Computed values

Crystal & Space group & lab value & Method & Remark & Incompressibility [GPa] \\
\hline
In$_3$GaSe$_4$ & No. 221 & - & PBEsol & - & 62 \\
LaPSe & No. 62 & - & PBEsol & - & 79 \\
Ti$_5$Zn$_4$Al & No. 123 & - & PBEsol & - & 121 \\
Sr$_4$Ir$_2$CdIn$_3$ & No. 8 & - & MACE-MPA-0 (machine-learned potential) & - & 36 \\
Hf$_3$TaS$_2$Se$_6$ & No. 10 & - & rVV10 & - & 38 \\
BaVF$_6$ & No. 166 & - & MACE-MPA-0+D3(BJ) (machine-learned potential) & doubtful: the cell is unstable against strain in DFT & 51 \\
Cs$_2$ZnSnTe$_4$ & No. 121 & - & PET-MAD-S 1.6 (machine-learned potential) & - & 18 \\
Pt$_2$AgS$_3$ & No. 164 & - & PET-OMat-S+D3(BJ) (machine-learned potential) & - & 80 \\
La$_4$Y$_4$Bi$_3$Sb & No. 107 & - & PBEsol & - & 58 \\
MnMoP$_2$ & No. 194 & - & r2SCAN & doubtful & 150 \\
Pd$_6$AlIn & No. 225 & - & PBEsol & - & 182 \\
KScTe4 & P4/nbm & - & HSE06 & - & 31 \\
Ta$_4$Nb$_5$W & No. 38 & - & PBEsol & - & 205 \\
Mg$_2$Zr$_2$Zn & No. 139 & - & PBEsol & - & 71 \\
B4AsP3 & P-43m & - & r2SCAN & - & 163 \\
NaCu$_3$ZrTe$_2$S$_2$ & No. 35 & - & HSE06 & - & 36 \\
ScIn2N3 & Immm & - & PET-OMat-S (machine-learned potential) & - & 168 \\
Hf$_2$ZrTi$_5$N$_8$ & No. 160 & - & PET-OMAD-S (machine-learned potential) & - & 254 \\
CoCu$_5$Pd$_3$ & No. 44 & - & EAM (force field) & - & 138 \\
YScN$_2$ & No. 12 & - & PBEsol & - & 187 \\
CaBiO$_2$I & No. 63 & - & PBEsol & - & 45 \\
Nb & No. 229 & bulk modulus 171.8 GPa (single crystal, from measured elastic constants) & PET-OMAD-S (machine-learned potential) & - & 147 \\
Ta$_4$ReMo$_2$Ir & No. 47 & - & PET-OMAD-S (machine-learned potential) & - & 249 \\
Pt$_4$PdCu$_7$ & No. 164 & - & PBEsol & - & 212 \\